ordered GeS0.5Te0.5 in R3m, under 4 GPa by r2SCAN+rVV10 => min. optical phonon freq. at Γ (imag. as negative) 65.50 1/cm
molybdenum monophosphide in Cmcm by r2SCAN-L => electronic DOS in a window of about ±0.2 eV centered on the Fermi energy 0.640 states/eV per atom, average v_F 4.813 10⁵ m/s
K4InBr5 in I4/m by GAM (remark: doubtful: it includes the strain energy of another functional's geometry) => formation enthalpy -1.57 eV/atom
HfNiP in P-6m2, +2.4% biaxial (0001) strain at constant perpendicular cell length by PET-OMAD-S (machine-learned potential) (remark: without LO-TO splitting) => highest optical phonon frequency at Γ 394 1/cm
CsCaLaCl6 in P312, keeping the CsCaLaBr6 lattice by WC => theoretical energy gap 4.55 eV
ordered Cu2ZnSnSe3.5S0.5 in P1, under 1.5 GPa by r2SCAN => volume per atom 22.2 Å3/atom
Bi2AsSe2 in C2/m by LDA => volume per atom 26.4 Å3/atom
β-beryllia, +2.4% isotropic strain within the (100) plane by r2SCAN => c 2.750 Å, crystallographic density D_x 2.820 g cm⁻³, ⟨d_NN⟩ 1.639 Å, shortest center-to-vertex distance in the O coordination polyhedron 1.639 Å, longest O–neighbour distance in the first coordination sphere 1.701 Å, strain perpendicular to the (100) plane -1.644 % [experiment: unstrained BeO (rutile, P42/mnm): density 2.69 g/cm³ (high-temperature form, above about 2050 C); unstrained BeO (β, P42/mnm): a = 4.75, c = 2.74 Å]